Computed values

Ba<sub>2</sub>SiS<sub>4</sub> (barium thiosilicate) (space group #11), neutral silicon-site vacancy (VSi), 28-atom cell, μ<sub>i</sub> = μ<sub>i</sub>(pure element) by vdW-DF-C09 (remark: doubtful: it includes the strain energy of another functional's geometry) -> defect formation energy 4.72 eV
HfPtSi(010) surface (space group #11), thickness t = 7.8 Å by TM -> density of states within about 0.2 eV of the Fermi level 0.599 states/eV per atom
CsRu2AsP (space group Cmcm) by SevenNet-0 (machine-learned potential) -> energy of formation -0.52 eV per atom
LaNiO<sub>2</sub> (space group #123) by PBEsol+DMFT -> largest lasting moment of a d shell in the paramagnet 0.816 μB, largest instantaneous moment of a d shell 1.083 μB
SrPtO3 (space group R-3), (11-20) surface, 11.1 Å film by HSEsol+SOC -> electron affinity 3.44 eV
BaPdGa (space group #194) by vdW-DF2 -> energy of formation -0.74 eV per atom
Tl<sub>4</sub>InI<sub>5</sub>, (010) film, approx. thickness 10 Å, Na instead of the outermost In by r2SCAN -> ionization potential 5.10 eV
YZn2Al2 (space group Fmmm) by PBEsol -> density of states within about 0.4 eV of the Fermi level 0.275 states/eV per atom
Ti3VPdSi3 (space group Pm), neutral V-on-Pd antisite, 32-atom cell by r²SCAN-L -> density of states within about 0.4 eV of the Fermi level 0.777 states/eV per atom
Ca<sub>2</sub>SnO<sub>4</sub> (calcium orthostannate) (space group #55), (100) surface plane, thickness t = 5.7 Å by MACE-MPA-0 (machine-learned potential) -> surface energy 1.52 J/m²
Cr3Ni12Zn (space group P4/mmm), Pd substituting for Ni (site 1 of 5), 4.17% Pd by PBEsol -> density of states within about 0.4 eV of the Fermi level 1.200 states/eV per atom, spin polarisation near the Fermi level 50.36 %, net spin moment of the cell 9.458 μB, largest spin moment on one atom 2.353 μB
La3RhAg2In3 (space group P-62m), (10-10) surface, 13.0 Å film by PBEsol -> calculated band gap 0.00 eV